In the lab, MgTiO3 (geikielite, R-3) shows a band gap of 3.7 eV. LDA+U predicts that tetragonal magnesium titanate (No. 99) has a calculated bandgap of 3.2 eV.

MACE-MPA-0 (machine-learned potential) gives rhombohedral zirconium germanate (No. 166) a min. optical phonon freq. at Γ (imag. as negative) of -133.1 cm-1.

r2SCAN meta-GGA gives tetragonal PuNi$_{2}$Si$_{2}$ (No. 139) an enthalpy of formation of -0.8 eV per atom.

vdW-DF-cx predicts that trigonal Hf$_{3}$ZrC$_{2}$S$_{2}$ (No. 156) has a density of electronic states g(E) within roughly 0.4 eV on either side of the Fermi level of 0.207 states/eV per atom.

HSE06 hybrid DFT predicts that hexagonal In$_{2}$PbC (No. 194) has an enthalpy of formation of 0.7 eV per atom.

r2SCAN meta-GGA predicts that trigonal La$_{9}$Fe$_{2}$Sn$_{3}$ (No. 164) has a density of electronic states g(E) within roughly 0.4 eV on either side of the Fermi level of 0.716 states/eV per atom.

r2SCAN meta-GGA gives orthorhombic CoGaAl$_{2}$ (No. 63) (-2% isotropic strain within the (010) plane) a calculated bandgap of 0.0 eV.

In experiments on As2SSe2 (amorphous), the refractive index is 2.7 (at 1550 nm). r2SCAN+D4 gives monoclinic As$_{2}$SSe$_{2}$ (No. 12) a reflectance at 589 nm of 43.84 %, a n at 589 nm of 4.321, an optical constant k at λ = 589 nm of 1.569, a n at 193 nm of 1.332 and an optical constant k at λ = 193 nm of 2.030.